Simulation summary

## rhombohedral In6Si5 [R-3c, #167]
HSE06 hybrid DFT results
lowest zone-center optical phonon frequency (negative if imaginary): 47.70 cm-1

## tetragonal Br5HfIRb2 [I4mm, #107]
r2SCAN0 results
calculated energy band gap: 4.73 eV

## orthorhombic AuKS [Cmcm, #63]
PET-OMat-S (machine-learned potential) results
remark: doubtful: it relaxed to a cell whose proportions differ from the given one's by over 8%
lattice thermal conductivity (κxx + κyy + κzz)/3 at room temperature: 0.880 W/(m K)
directionally averaged lattice thermal conductivity at room temperature without isotope scattering: 0.883 W/(m K)

## rhombohedral Al2In3N4Sb [R3m, #160]
vdW-DF2 results
density of states within about 0.2 eV of the Fermi energy: 0.145 states/eV per atom

## PrIrPt [Imma], -3% uniaxial strain along [100]
r2SCAN meta-GGA results
magnetic moment per atom: 0.75 μB per atom

## tetragonal AuP2Si [P-4m2, #115]
r2SCAN-L results
cell volume per atom: 19.6 Å3/atom

## orthorhombic K3ORb3Se2 [Fmm2, #42]
DFT (PBEsol) results
lowest zone-center optical phonon frequency (negative if imaginary): -32.96 cm-1
mean electronic dielectric constant ε∞: 4.239
static refractive index n(0) averaged over directions: 2.059

## tetragonal Au4Si [I-42m, #121], uniaxial strain ∥ [110]: -3%
DFT (PBEsol) results
cell volume per atom: 17.4 Å3/atom